FeAl15Ge16O48 [No. 149] / DFT-r2SCAN / modulus of rigidity: 76 GPa / Young's modulus: 193 GPa
CuPtSbS2 [Cmc21] / DFT-r2SCAN / modulus of rigidity: 45 GPa / Young's modulus: 118 GPa
Ti5Al2Sn [No. 139] / DFT-PBEsol / modulus of rigidity: 64 GPa / Young's modulus: 164 GPa
HgZn4TeSe4 [No. 44] / DFT-r2SCAN / modulus of rigidity: 25 GPa / Young's modulus: 65 GPa
MnFeSi [No. 156] / DFT-r2SCAN / modulus of rigidity: 147 GPa / Young's modulus: 346 GPa
YbBr2 [No. 61] / DFT-r2SCAN / modulus of rigidity: 15 GPa / Young's modulus: 40 GPa
β-W / DFT-PBEsol / modulus of rigidity: 143 GPa / Young's modulus: 374 GPa; vs lab value: W (Im-3m): shear modulus = 150 GPa, Young's modulus = 407 GPa (wire)
Nb7IrGa24 [P4/mmm] / DFT-r2SCAN / modulus of rigidity: 77 GPa / Young's modulus: 195 GPa
PdAl4Si [No. 166] / DFT-r2SCAN / modulus of rigidity: 38 GPa / Young's modulus: 101 GPa
KSbO3-type Bi3Ir3O11 / DFT-r2SCAN / modulus of rigidity: 60 GPa / Young's modulus: 159 GPa
SrRhSb [No. 62] / DFT-r2SCAN / modulus of rigidity: 30 GPa / Young's modulus: 79 GPa
Li4Ni3Sn3Nb2O16 [No. 8] / r2SCAN+U / modulus of rigidity: 67 GPa / Young's modulus: 173 GPa
Sb2Se [P-3m1] / r2SCAN+rVV10 / modulus of rigidity: 22 GPa / Young's modulus: 55 GPa
Li2TeO4 [P4122] / r2SCAN+D4 / modulus of rigidity: 47 GPa / Young's modulus: 118 GPa
tetragonal trirutile CrTa2O6 / r2SCAN+rVV10 / modulus of rigidity: 111 GPa / Young's modulus: 288 GPa
TlNO3-III [Pnma] / DFT-r2SCAN / modulus of rigidity: 11 GPa / Young's modulus: 28 GPa